Compound; Case; Theory; Work function Φ [eV]
ScGe (scandium monogermanide); (001) thin film, thickness ≈ 10 Å; r2SCAN-L; 2.76